First-principles data

Calculations on beryllium telluride (BeTe) (P42/mnm, no. 136) (ε_[110] = -1%, uniaxial) with GFN1-xTB (tight binding) yield an elastic strain energy of 0.780 meV/atom and an axial stress under uniaxial loading (tensile positive) of -1.110 GPa.